Simulation summary

HfZr3B4 [Cm] / HSEsol / density of states within about 0.2 eV of the Fermi level 0.413 states/eV per atom